Calculated properties

HSE06-D3(BJ)//r²SCAN+rVV10 gives the etch step (*O)2SiF2 + HF(g) → (*O)SiF3 + *OH (HF breaking the Si-O back bond, with a neighbouring group of the surface as the proton's relay; once the site has reacted with 1 HF) on amorphous SiO$_2$ with 1.4 × 10¹⁴ free OH groups/cm² (at the Si that starts bonded to F at 1.58, F at 1.58, O at 1.59 and O at 1.60 Å, whose 1.60 Å bond breaks, 1.45 nm² cell) (remark: r2SCAN+rVV10 missed its lab check on barriers; in some methods the barrier is that of a needless saddle; one patch of a glass that a learned potential made; one site of one small amorphous model; other bonds change too; the surface is metastable, as it has a lower form) an energy barrier from the adsorbed reactants to the transition state of 1.44 eV and an overall barrier height (largest energy of any state relative to any preceding state) of 1.44 eV.

HSE06 at r²SCAN's lattice gives a complex of O-site C and Hf-site Si (CO–SiHf) in polar orthorhombic HfO$_2$ (space group Pca2$_1$) (charge +4, at a 4-fold site of O, C1 symmetry, local vibrational mode: the 3rd highest of 5) (remark: its lab check passed, but had no case like this) a mode frequency (harmonic) of 914 1/cm.

harmonic transition-state theory on rev-vdW-DF2 gives the reaction Ru(dmpd)2* → Ru(dmpd)* + dmpd* on Ru(0001) precovered with 0.6 dmpd per nm² (1.59 nm² cell, dmpd: 2,4-dimethylpentadienyl) (remark: this method missed its lab check on clean surfaces' barriers; the path may rise further; only an estimate, as no saddle converged; may be too fast, as any rise to the separated fragments isn't counted) a log10 k$_{fwd}$ (s⁻¹) at 200 °C of 1.7, a log10 k$_{fwd}$ (s⁻¹) at 300 °C of 3.8 and a log10 k$_{fwd}$ (s⁻¹) at 400 °C of 5.2.